Computed values

According to B3LYP, Ba16AcSn15O47F [P1] has an energy of formation of -2.34 eV per atom. At the hybrid DFT (HSE06) level, hexagonal Sr3Lu(BO3)3 [P6_3] shows an energy of formation of -3.02 eV per atom. According to DFT (r2SCAN), rhombohedral ZnGeO3 [R-3] has an energy of formation of -1.74 eV per atom. At the DFT (r2SCAN) level, monoclinic AuHf8C4PBr7 [Cm] shows an energy of formation of -1.18 eV per atom. According to DFT (r2SCAN), monoclinic PbGeS4 [P2_1/c] has an energy of formation of -0.36 eV per atom. According to DFT (r2SCAN), cubic TiCo2Cu [Fm-3m] has an energy of formation of -0.09 eV per atom. At the r2SCAN+rVV10 level, tetragonal NaLi2Ti4Nb4Ga9 [P4/nmm] shows an energy of formation of -0.37 eV per atom. At the DFT (r2SCAN) level, monoclinic Y2MgBe2Si2O10 [P2_1/c] shows an energy of formation of -3.27 eV per atom. According to DFT (r2SCAN), Lu16Ti15SbO56 [R-3m] has an energy of formation of -3.52 eV per atom. According to DFT (r2SCAN), trigonal Sc3Zr4Hg4B12 [P-3m1] has an energy of formation of -0.82 eV per atom. At the r2SCAN+rVV10 level, orthorhombic MgIn8 [Immm] shows an energy of formation of -0.02 eV per atom. According to HSE06+D3, ZnAu2O4 [I41/amd] has an energy of formation of -0.31 eV per atom. At the r2SCAN+U level, triclinic CuMoO3 [P-1] shows an energy of formation of -1.49 eV per atom. According to DFT (r2SCAN), tetragonal BiAsO4 [I4_1/a] has an energy of formation of -1.42 eV per atom. As measured, BiAsO4 (phase not stated) has a formation enthalpy of -1.3736 eV/atom (298.15 K). At the r2SCAN+rVV10 level, tetragonal Mg12AsTe10Br [P-42m] shows an energy of formation of -1.01 eV per atom. At the DFT (r2SCAN) level, orthorhombic Ho2ScRu2Si3 [Cmcm] shows an energy of formation of -0.94 eV per atom. According to DFT (r2SCAN), FER-type zeolite SiO2 [Immm] has an energy of formation of -3.00 eV per atom. In experiments on SiO2 (quartz, P3121), the formation enthalpy is -209.9 kcal/mol (298 K). According to DFT (r2SCAN), tetragonal LaPdGeO [P4/nmm] has an energy of formation of -2.00 eV per atom. At the DFT (r2SCAN) level, monoclinic PbSn3O8 [P2] shows an energy of formation of -1.61 eV per atom. At the DFT (r2SCAN) level, triclinic LaFeGe2 [P-1] shows an energy of formation of -0.55 eV per atom. According to DFT (r2SCAN), CaGeN2 [I-42d] has an energy of formation of -0.76 eV per atom. At the r2SCAN+rVV10 level, cubic TaAg3Po4 [P-43m] shows an energy of formation of 0.01 eV per atom. According to r2SCAN+U, Cu2Ti4O9 [C2/m] has an energy of formation of -2.68 eV per atom. At the DFT (r2SCAN) level, Fe10Ga3Sb4 [P63/m] shows an energy of formation of 0.02 eV per atom. At the DFT (r2SCAN) level, hexagonal Sc6FePd2 [P-62m] shows an energy of formation of -0.39 eV per atom. At the r2SCAN+rVV10 level, AgTa2S4 [P63/mmc] shows an energy of formation of -1.04 eV per atom. At the DFT-PBEsol level, monoclinic AgHg2AlO4 [P2/c] shows an energy of formation of -1.06 eV per atom. At the r2SCAN+D4 level, triclinic AgTa2F12 [P-1] shows an energy of formation of -3.08 eV per atom. According to DFT (r2SCAN), tetragonal LiCaZnAlO4 [I-4] has an energy of formation of -2.65 eV per atom. At the DFT-PBEsol level, Hf2N2Te [P-3m1] shows an energy of formation of -1.51 eV per atom. At the r2SCAN+rVV10 level, RbPt2IrSe6 [C2/m] shows an energy of formation of -0.55 eV per atom. According to DFT (r2SCAN), trigonal Ni9Ir2Zn [P-3m1] has an energy of formation of -0.03 eV per atom.